Compound & Space group & System & Method & Remark & Result \\
\hline
WLa6O12 & R-3, no. 148 & hole carriers & HSE06+SOC & The holes are so heavy that they may hop rather than move in bands, which the calculation assumes & thermopower at 600 K for a doping level of 1e+18 cm⁻³ 827 uV/K; thermopower at 600 K for a doping level of 1e+19 cm⁻³ 628 uV/K; thermopower at 600 K for a doping level of 1e+20 cm⁻³ 430 uV/K; thermopower at 600 K for a doping level of 1e+21 cm⁻³ 230 uV/K \\
IrSrP & P2_13, no. 198 & hole carriers & HSE06+SOC & - & thermopower at 600 K for a doping level of 1e+18 cm⁻³ 8 uV/K; thermopower at 600 K for a doping level of 1e+19 cm⁻³ 8 uV/K; thermopower at 600 K for a doping level of 1e+20 cm⁻³ 8 uV/K; thermopower at 600 K for a doping level of 1e+21 cm⁻³ 10 uV/K \\
Bi2Mg6PN & Fm-3m, no. 225 & hole carriers & HSE06+SOC & - & thermopower at 600 K for a doping level of 1e+18 cm⁻³ 475 uV/K; thermopower at 600 K for a doping level of 1e+19 cm⁻³ 285 uV/K; thermopower at 600 K for a doping level of 1e+20 cm⁻³ 126 uV/K; thermopower at 600 K for a doping level of 1e+21 cm⁻³ 74 uV/K \\
GaZn2AgO4 & I-42m, no. 121 & free carriers (electrons) & r2SCAN+SOC & The undoped crystal's own electrons and holes change the coefficient by 10 μV/K or more up to 10¹⁸ per cm³ at 600 K and up to 10¹⁹ at 900 K, and the second set's often at heavier doping and lower temperature too. Those values hang on the gap, and on giving electrons and holes the same relaxation time. r2SCAN usually makes a gap too narrow. HSE06 gives these bands a gap of 1.60 eV & thermopower at 600 K for a doping level of 1e+18 cm⁻³ -289 uV/K; thermopower at 600 K for a doping level of 1e+19 cm⁻³ -186 uV/K; thermopower at 600 K for a doping level of 1e+20 cm⁻³ -63 uV/K \\
GaInMgF6 & P312, no. 149 & free carriers (electrons) & r2SCAN+SOC & - & thermopower at 600 K for a doping level of 1e+18 cm⁻³ -678 uV/K; thermopower at 600 K for a doping level of 1e+19 cm⁻³ -480 uV/K; thermopower at 600 K for a doping level of 1e+20 cm⁻³ -285 uV/K; thermopower at 600 K for a doping level of 1e+21 cm⁻³ -112 uV/K \\
BaIn2P4O14 & C2/c, no. 15 & hole carriers & HSE06+SOC & The holes are so heavy that they may hop rather than move in bands, which the calculation assumes & thermopower at 600 K for a doping level of 1e+18 cm⁻³ 762 uV/K; thermopower at 600 K for a doping level of 1e+19 cm⁻³ 563 uV/K; thermopower at 600 K for a doping level of 1e+20 cm⁻³ 365 uV/K; thermopower at 600 K for a doping level of 1e+21 cm⁻³ 164 uV/K \\
RbAuF4 & I4/mcm & holes & r2SCAN+SOC & The holes are so heavy that they may hop rather than move in bands, which the calculation assumes & thermopower at 600 K for a doping level of 1e+18 cm⁻³ 834 uV/K; thermopower at 600 K for a doping level of 1e+19 cm⁻³ 636 uV/K; thermopower at 600 K for a doping level of 1e+20 cm⁻³ 437 uV/K; thermopower at 600 K for a doping level of 1e+21 cm⁻³ 235 uV/K \\
MgZn3Se4 & P-43m & electrons & HSE06+SOC & - & thermopower at 600 K for a doping level of 1e+18 cm⁻³ -344 uV/K; thermopower at 600 K for a doping level of 1e+19 cm⁻³ -161 uV/K; thermopower at 600 K for a doping level of 1e+20 cm⁻³ -48 uV/K \\
Ir2ZnSe4 & Fd-3m, no. 227 & hole carriers & r2SCAN+SOC & The undoped crystal's own electrons and holes change the coefficient by 10 μV/K or more up to 10¹⁸ per cm³ at 600 K and up to 10¹⁹ at 900 K, and the second set's often at heavier doping and lower temperature too. Those values, of which some even have their sign reversed, hang on the gap, and on giving electrons and holes the same relaxation time. r2SCAN usually makes a gap too narrow. HSE06 gives these bands a gap of 1.59 eV & thermopower at 600 K for a doping level of 1e+18 cm⁻³ 765 uV/K; thermopower at 600 K for a doping level of 1e+19 cm⁻³ 590 uV/K; thermopower at 600 K for a doping level of 1e+20 cm⁻³ 392 uV/K; thermopower at 600 K for a doping level of 1e+21 cm⁻³ 194 uV/K \\
PdTeI2 & P-1 & holes & r2SCAN+SOC & The undoped crystal's own electrons and holes change the coefficient by 10 μV/K or more up to 10¹⁸ per cm³ at 300 K, up to 10²⁰ at 600 K and up to 10²⁰ at 900 K, and the second set's often at heavier doping and lower temperature too. Those values, of which some even have their sign reversed, hang on the gap, and on giving electrons and holes the same relaxation time. r2SCAN usually makes a gap too narrow. HSE06 gives these bands a gap of 0.49 eV & thermopower at 600 K for a doping level of 1e+18 cm⁻³ -73 uV/K; thermopower at 600 K for a doping level of 1e+19 cm⁻³ 44 uV/K; thermopower at 600 K for a doping level of 1e+20 cm⁻³ 219 uV/K; thermopower at 600 K for a doping level of 1e+21 cm⁻³ 105 uV/K \\
AgZn2GaTe4 & I-42m & holes & HSE06+SOC & - & thermopower at 600 K for a doping level of 1e+18 cm⁻³ 548 uV/K; thermopower at 600 K for a doping level of 1e+19 cm⁻³ 352 uV/K; thermopower at 600 K for a doping level of 1e+20 cm⁻³ 170 uV/K; thermopower at 600 K for a doping level of 1e+21 cm⁻³ 58 uV/K \\
AlInCa2S5 & Cmc2_1, no. 36 & hole carriers & r2SCAN+SOC & - & thermopower at 600 K for a doping level of 1e+18 cm⁻³ 731 uV/K; thermopower at 600 K for a doping level of 1e+19 cm⁻³ 532 uV/K; thermopower at 600 K for a doping level of 1e+20 cm⁻³ 335 uV/K; thermopower at 600 K for a doping level of 1e+21 cm⁻³ 148 uV/K \\